1. ZrF₄ (β polymorph), (100) surface, ligand transfer F* + In(CH3)3 → CH3* + InF(CH3)2, which hands CH3 to a top Zr atom (originally bonded to 6 F), cell area 1.54 nm²: r2SCAN+rVV10 length of the C–Zr bond formed in the reaction, in the product geometry 2.17 Å